Computed values

compound  case  functional  remark  result
amorphous SiO2 surface with an OH density of 4.1 nm⁻²  bis(ethylcyclopentadienyl)ruthenium adsorbed on a full inhibitor layer of bis(dimethylamino)dimethylsilane (bound by SiMe2(NMe2)2 + H* → SiC4H12N* + C2H7N; 2.1 per nm²), less one molecule per cell,, lateral cell area: 1.45 nm²  transition-state theory on optB88-vdW//r2SCAN+rVV10  not checked against measurements; one patch of a glass that a learned potential made; the reference layer relaxed to a lower form; the slab has a lower form; with estimated vibrations  E_a(molecular desorption, 250 °C) in the Arrhenius rate law 1.18 eV; log10 of the molecular desorption rate constant in s⁻¹ at 150 °C 4.1; log10 of the molecular desorption rate constant in s⁻¹ at 250 °C 6.8; log10 of the molecular desorption rate constant in s⁻¹ at 350 °C 8.6
amorphous InGaZnO4 of low density (5.53 g/cm³)  O atom (bonded to 2 Ga and 1 Zn; 2.88 Å from the defect) at an O vacancy holding one H (charge +1; as H on metal; the missing O was bonded to 1 Ga and 2 Zn; nearest metals Zn at 2.1 Å, Ga at 2.2 Å, Zn at 2.5 Å, Zn at 3.3 Å and Ga at 3.8 Å)  LAK on r2SCAN geometries  such values missed their lab check; a learned potential made the glass; includes a lasting rearrangement of the glass  ¹⁷O quadrupolar coupling constant C_Q 4.99 MHz
decomposition of adsorbed CCCO to adsorbed C2 and adsorbed CO on the Ru(10-15) surface  -  harmonic transition-state theory on rev-vdW-DF2  this method missed its lab check on barriers  log10(k_f/s⁻¹) at 200 °C 10.9; log10(k_f/s⁻¹) at 300 °C 11.3; log10(k_f/s⁻¹) at 400 °C 11.6; log10 of the site-normalized backward rate constant in s⁻¹ at unit coverages, 300 °C 2.3
Cl adatom on Mo(110)  1.8 Cl atoms per nm², energetically preferred site  rev-vdW-DF2  -  maximum host-atom displacement Δr_max 0.08 Å; host-lattice strain energy 0.10 eV
(2×1)-reconstructed Si(100) with each dimer capped by one OH and one H (OH groups all on the same side of the row)  reaction OH* + aniline → NHPh* + H2O, lateral cell area 1.18 nm², under 10 Pa of gas  transition-state theory on r2SCAN+rVV10  not checked against measurements; with estimated vibrations  E_a for desorption of the gaseous product (Arrhenius, 250 °C) 0.59 eV; log10(ν_des / s⁻¹) of the gaseous product at 250 °C 16.6; log10(k_des/s⁻¹) of the gaseous product at 250 °C 10.9
free-standing (100) slab of polar orthorhombic (Pca21) HfO2 with 4 cation layers  bulk P ∥ c, clean slab  r2SCAN+rVV10  not checked against measurements  E_surf (mean of both faces) 1.9 J m-2; energy above the bulk monoclinic (P21/c) polymorph 809.8 meV per cation; energy of the parent bulk crystal relative to the bulk monoclinic (P21/c) phase 44.8 meV per cation; size of the vacuum-level shift from one face to the other 0.00 eV